formula & symmetry & functional & calculated band gap [eV] \\
\hline
Fe2CoPtN & P4/mmm, No. 123 & DFT-HSE06 & 0.00 \\